DFT results

monoclinic K2Mn2O3 (P2_1/c, no. 14) by DFT (r2SCAN) → crystal density 3.60 g/cm^3, energy above the lowest-energy combination of other phases 24 meV per atom, crystal binding energy relative to isolated atoms 4.10 eV atom⁻¹
monoclinic FeB2O3F2 (Cm, no. 8) by r²SCAN+U → crystal density 3.37 g/cm^3, energy above the lowest-energy combination of other phases 16 meV per atom